DFT results

## 6H-Ir2FeBa3O9, (0001) surface, top layer a half-occupied layer of Fe, then 3 O
r²SCAN results
perpendicular relaxation of the outermost iron atoms away from the slab's central plane: -0.43 Å

## L12 ZrPt3 (Pm-3m), (100) surface, ending in half a plane of Pt over ZrPt
r²SCAN results
perpendicular relaxation of the outermost platinum atoms away from the slab's central plane: -0.25 Å

## Cr3Al (Pm-3n), (110) surface, ending in half a plane of Al over 2 Cr
r²SCAN results
perpendicular relaxation of the outermost aluminum atoms away from the slab's central plane: -0.06 Å

## MnOF (C2/m), (100) surface, ending in F over Mn2O2
r2SCAN+U results
perpendicular relaxation of the outermost fluorine atoms away from the slab's central plane: -0.05 Å

## Ca2InRhO6 (P21/c), (010) surface, ending in O over O
r²SCAN results
perpendicular relaxation of the outermost oxygen atoms away from the slab's central plane: -0.17 Å

## Bi2Au2Ca3 (Cmmm), (010) surface, top layer a half-occupied layer of Ca, then Bi
r2SCAN+rVV10 results
perpendicular relaxation of the outermost calcium atoms away from the slab's central plane: -0.56 Å

## IrSr2N2 (I4/mmm), (001) surface, top layer SrN, then Ir
r²SCAN results
perpendicular relaxation of the outermost strontium atoms away from the slab's central plane: 0.03 Å
perpendicular relaxation of the outermost nitrogen atoms away from the slab's central plane: 0.01 Å

## InAu2Y2 (P4/mbm), (100) surface, top layer a half-occupied layer of In, then Au
r²SCAN results
perpendicular relaxation of the outermost indium atoms away from the slab's central plane: -0.27 Å

## InRuSc2 (P4/mmm), (101) surface, top layer a half-occupied layer of In, then Sc
r²SCAN results
perpendicular relaxation of the outermost indium atoms away from the slab's central plane: -0.05 Å

## Al7Au3Ca (R-3c), (10-11) surface, top layer a half-occupied layer of AuAl, then Al
r²SCAN results
perpendicular relaxation of the outermost gold atoms away from the slab's central plane: -0.20 Å
perpendicular relaxation of the outermost aluminum atoms away from the slab's central plane: -0.23 Å

## InLu2 (P6_3/mmc), (10-10) surface, top layer a half-occupied layer of Lu, then LuIn
r²SCAN results
perpendicular relaxation of the outermost lutetium atoms away from the slab's central plane: -0.33 Å

## Al4ZnBa3 (Pmmn), (001) surface, top layer Ba, then ZnAl2
r²SCAN results
perpendicular relaxation of the outermost barium atoms away from the slab's central plane: 0.02 Å

## Ni2Y3La2 (C2/m), (001) surface, top layer a half-occupied layer of Y, then La
r²SCAN results
perpendicular relaxation of the outermost yttrium atoms away from the slab's central plane: -0.37 Å

## monoclinic barium bismuthate (C2/m), (20-1) surface, top layer a half-occupied layer of Bi, then O
r²SCAN results
perpendicular relaxation of the outermost bismuth atoms away from the slab's central plane: -0.21 Å

## Pd2Pt2SeS3 (P-4m2), (114) surface, ending in Pd2Pt2SeS3 over Pd2Pt2SeS3
r²SCAN results
perpendicular relaxation of the outermost palladium atoms away from the slab's central plane: -0.31 Å
perpendicular relaxation of the outermost sulfur atoms away from the slab's central plane: -0.10 Å
perpendicular relaxation of the outermost platinum atoms away from the slab's central plane: -0.42 Å
perpendicular relaxation of the outermost selenium atoms away from the slab's central plane: 0.11 Å

## Cu2ZnSnS4 (Pmn21), (110) surface, ending in S over Zn
r²SCAN results
perpendicular relaxation of the outermost sulfur atoms away from the slab's central plane: 0.07 Å

## SmPdP (P63/mmc), (10-10) surface, ending in PdP over 2 Sm
r²SCAN results
perpendicular relaxation of the outermost palladium atoms away from the slab's central plane: -0.10 Å
perpendicular relaxation of the outermost phosphorus atoms away from the slab's central plane: -0.12 Å

## TmTl (Pm-3m), (110) surface, ending in TmTl over TmTl
r²SCAN results
perpendicular relaxation of the outermost thulium atoms away from the slab's central plane: -0.01 Å
perpendicular relaxation of the outermost thallium atoms away from the slab's central plane: 0.19 Å

## Zn3Ce (Pnma), (100) surface, top layer Zn, then Zn and CeZn
r²SCAN results
perpendicular relaxation of the outermost zinc atoms away from the slab's central plane: -0.15 Å

## Cd2HgTe2Se (Cmc2_1), (010) surface, top layer HgTe2Se, then 2 Cd
r2SCAN+rVV10 results
perpendicular relaxation of the outermost tellurium atoms away from the slab's central plane: 0.28 Å
perpendicular relaxation of the outermost mercury atoms away from the slab's central plane: -0.66 Å
perpendicular relaxation of the outermost selenium atoms away from the slab's central plane: 0.12 Å

## Sc3Cu2CsTe6 (C2/m), (010) surface, top layer Sc3Cu2CsTe6, then Sc3Cu2CsTe6
r2SCAN+rVV10 results
perpendicular relaxation of the outermost copper atoms away from the slab's central plane: -0.64 Å
perpendicular relaxation of the outermost scandium atoms away from the slab's central plane: -0.37 Å
perpendicular relaxation of the outermost cesium atoms away from the slab's central plane: 0.13 Å

## bct indium, (110) surface, top layer a half-occupied layer of In, then In
r²SCAN results
perpendicular relaxation of the outermost indium atoms away from the slab's central plane: -0.36 Å

## monoclinic aluminum niobate (C2/m), (100) surface, top layer O, then Nb
r²SCAN results
perpendicular relaxation of the outermost oxygen atoms away from the slab's central plane: -0.18 Å

## Cu3BiS4 (I-42m), (102) surface, top layer S, then BiCu3S2
r²SCAN results
perpendicular relaxation of the outermost sulfur atoms away from the slab's central plane: -0.21 Å

## MgCd4Se5 (R3m), (11-20) surface, ending in MgCd4Se5 over MgCd4Se5
r2SCAN+rVV10 results
perpendicular relaxation of the outermost magnesium atoms away from the slab's central plane: -0.54 Å
perpendicular relaxation of the outermost cadmium atoms away from the slab's central plane: -0.49 Å

## yttrium carbodiimide (R-3c), (10-11) surface, top layer CN2, then N
r²SCAN results
perpendicular relaxation of the outermost carbon atoms away from the slab's central plane: -0.02 Å

## ErLaS3 (P2_1/m), (100) surface, top layer S, then Er (out of ErS), S (out of ErS) and LaS
r²SCAN results
perpendicular relaxation of the outermost sulfur atoms away from the slab's central plane: -0.26 Å

## WBiY2O8 (Cmmm), (001) surface, top layer a half-occupied layer of BiO2, then Y
r²SCAN results
perpendicular relaxation of the outermost bismuth atoms away from the slab's central plane: 0.25 Å

## U2SbN2 (I4/mmm), (101) surface, top layer a half-occupied layer of Sb, then N
r²SCAN results
perpendicular relaxation of the outermost antimony atoms away from the slab's central plane: -0.29 Å

## Pd5MgTe (P4/mmm), (001) surface, top layer a half-occupied layer of Te, then 2 Pd
r²SCAN results
perpendicular relaxation of the outermost tellurium atoms away from the slab's central plane: -0.23 Å

## Na2CsBO3 (Pmmn), (011) surface, top layer CsNa, then O
r²SCAN results
perpendicular relaxation of the outermost cesium atoms away from the slab's central plane: 0.05 Å
perpendicular relaxation of the outermost sodium atoms away from the slab's central plane: -0.31 Å

## chalcopyrite CuBSe2 (I-42d), (110) surface, top layer Se, then CuB
r²SCAN results
perpendicular relaxation of the outermost selenium atoms away from the slab's central plane: 0.38 Å